First-principles data

Zn$_2$SnMgTe$_4$ [C2/m], at the lattice parameters of CdSnZn$_2$Te$_4$; DFT (r2SCAN); mean distance to the nearest neighbour: 2.940 Å; mean distance from the Mg site to its 6 nearest neighbours: 3.012 Å
AlFeGe [P4/nmm], strained +6.75% in shear between [110] and [001]; DFT (r2SCAN); mean distance to the nearest neighbour: 2.425 Å; shortest distance from Fe to its first shell of neighbours: 2.410 Å; longest distance from Fe to its first shell of neighbours: 2.813 Å
Zr2TaNbGe2 [Immm], +3% biaxial strain in the (001) plane, other dimensions held; DFT (r2SCAN); mean distance to the nearest neighbour: 2.831 Å; shortest distance from Nb to its first shell of neighbours: 2.818 Å; longest distance from Nb to its first shell of neighbours: 2.835 Å
Ta5Zr [Cmmm], on the lattice of Ta5Nb; DFT (r2SCAN); mean distance to the nearest neighbour: 2.813 Å; mean distance from the Zr site to its 8 nearest neighbours: 2.903 Å
PdSr [R-3m], at the lattice parameters of SrCu; DFT (r2SCAN); mean distance to the nearest neighbour: 2.834 Å; mean distance from the Pd site to its 3 nearest neighbours: 2.476 Å
2H-WSe$_2$ [P6$_3$/mmc], strained +3.6% in shear between [11-20] and [0001]; r²SCAN+D3(BJ); mean distance to the nearest neighbour: 2.528 Å; shortest distance from W to its first shell of neighbours: 2.528 Å; longest distance from W to its first shell of neighbours: 2.532 Å
HgK$_2$SiSe$_4$ [I-42m], under uniaxial strain of +2.4% in the [001] direction, other dimensions fixed; DFT (r2SCAN); mean distance to the nearest neighbour: 2.624 Å; shortest distance from K to its first shell of neighbours: 3.348 Å; longest distance from K to its first shell of neighbours: 4.014 Å
Cu$_5$Ge [Cmmm], at the lattice parameters of Cu$_5$Si; DFT (r2SCAN); mean distance to the nearest neighbour: 2.505 Å; mean distance from the Ge site to its 12 nearest neighbours: 2.544 Å
Cd4BeTe5 [R3m], +2% uniaxial strain along [0001], other dimensions held; DFT (r2SCAN); mean distance to the nearest neighbour: 2.739 Å; shortest distance from Te to its first shell of neighbours: 2.450 Å; longest distance from Te to its first shell of neighbours: 2.860 Å
SrLaSbS [R3m], on the lattice of SrLaAsS; hybrid DFT (HSE06); mean distance to the nearest neighbour: 3.022 Å; mean distance from the Sb site to its 6 nearest neighbours: 3.135 Å
MgTiIrGa [F-43m], +2% uniaxial strain along [111], other dimensions held; hybrid DFT (HSE06); mean distance to the nearest neighbour: 2.683 Å; shortest distance from Ti to its first shell of neighbours: 2.679 Å; longest distance from Ti to its first shell of neighbours: 2.757 Å
GaAlPSb [Pmm2], +3% biaxial strain in the (010) plane, other dimensions held; DFT (r2SCAN); mean distance to the nearest neighbour: 2.512 Å; shortest distance from Al to its first shell of neighbours: 2.451 Å; longest distance from Al to its first shell of neighbours: 2.680 Å
CoNbTi$_4$ [P4/mmm], strained +2.25% in shear between [001] and [100]; DFT (r2SCAN); mean distance to the nearest neighbour: 2.704 Å; shortest distance from Nb to its first shell of neighbours: 2.911 Å; longest distance from Nb to its first shell of neighbours: 2.996 Å
Ga$_3$Sc$_4$N$_7$ [R-3m], at the lattice parameters of Sc$_4$In$_3$N$_7$; DFT (r2SCAN); mean distance to the nearest neighbour: 2.277 Å; mean distance from the Ga site to its 6 nearest neighbours: 2.253 Å
TaZrSi [I4/mmm], strained +3% in shear between [001] and [100]; DFT (r2SCAN); mean distance to the nearest neighbour: 2.737 Å; shortest distance from Si to its first shell of neighbours: 2.709 Å; longest distance from Si to its first shell of neighbours: 2.811 Å
CdSrBaTeO$_6$ [Cm], at the lattice parameters of BaSrZnTeO$_6$; DFT (PBEsol); mean distance to the nearest neighbour: 2.048 Å; mean distance from the Cd site to its 6 nearest neighbours: 2.170 Å